| formula | symmetry | system | theory | remark | result |
|---|---|---|---|---|---|
| monoclinic germanium phosphide | - | P_i diffusion, path: the easiest | HSE06 on a learned potential's paths | - | diffusion barrier 0.40 eV |
| zinc telluride | - | B_i diffusion, 1- charge state | RPA+ on HSE06's orbitals | this method missed its lab check | ΔEm for three-dimensional migration 0.75 eV |
| BeO | P63mc | Sc migration by the vacancy mechanism, wurtzite, on Be's site, paired with a vacancy of Be, charge -1 | r²SCAN | - | migration energy for two-dimensional diffusion in the (0 0 1) plane 2.38 eV; Em (3D, upper bound) 2.72 eV |
| Y2O3 | Ia-3 | Mn migration by the interstitial mechanism, bixbyite, charge +3, unpaired electrons: 4 | r²SCAN | r2SCAN's barrier changed by -0.33 eV from the smaller supercell to the larger, so it may not be converged in the cell's size | ΔEm for 3D migration 0.97 eV |